crystal  symmetry  system  functional  remark  result
tantalum iridium telluride (TaIrTe4)  Pmn21  -2% biaxial strain in the (001) plane  r²SCAN+D3(BJ)  -  ΔE vs. the undeformed cell 9.710 meV atom⁻¹; mean in-plane normal stress in the tension-positive convention -3.009 GPa
Fe3Ni3Se4  Cm  -  PET-OMat-S (machine-learned potential)  -  volume per atom 16.6 Å3/atom
ordered Zr0.25Hf0.75Si  Pmm2  -  DFT-PBE  -  crystal density 8.545 g/cm³; average nearest-neighbor distance 2.721 Å; a-axis length 3.908 Å; lattice parameter b 7.556 Å; c-axis lattice parameter 4.865 Å; mean first-shell distance ⟨R⟩ for the Hf site 2.958 Å
YSc2N3  P-3m1  -  PW91  without LO-TO splitting  ω_max(Γ) 600 1/cm